compound  case  functional  remark  relaxation volume of the defect with charge -1, electron chemical potential at the VBM [Å^3]  relaxation volume for q = -1, E_F at the CBM [Å^3]
monoclinic ZrO₂  interstitial As, at the lowest point of the migration energy curve  DFT (r2SCAN)  not checked against measurements  11.4  11.3